Computed values

Ba2SnSbO6(112) surface (No. 139) was studied in r2SCAN+rVV10, where its surface energy equals 1.06 J/m².
PbGe5O12(001) surface (No. 3) was studied in r2SCAN, where its surface energy equals 1.20 J/m².
AlSiO2N(110) surface (No. 9) was studied in r2SCAN, where its surface energy equals 1.58 J/m².
The (10-11) surface of Tl3AsS3 (R3m) was studied in r2SCAN+rVV10, where its surface energy equals 0.27 J/m².
Within r2SCAN, Rb4Zn9Sb14(111) surface (No. 195) (same orientation, cut at a different position) is found to have a surface energy of 0.34 J/m².
Within r2SCAN+rVV10, KScS2(10-11) surface (No. 166) is found to have a surface energy of 0.68 J/m².
Sc4GaGe3O4(01-12) surface (No. 156) was studied in r2SCAN, where its surface energy equals 0.79 J/m².
The (10-13) surface of Ni4V2O9 (P-3c1) was studied in r2SCAN+U (remark: may be polar), where its surface energy equals 1.24 J/m².